- TiPdSi2 [#31], neutral titanium antisite on the silicon site (next to 4 Pd, 4 Si and 3 Ti), periodic cell with 32 atoms: PBEsol average outward displacement of the defect's nearest neighbors 0.032 angstrom, maximum host-atom displacement Δr_max 0.323 angstrom
- (100)-oriented ordered W0.5Mo0.5Si2 surface [#12], thickness t = 3.9 Å: AM05 work function Φ 4.34 eV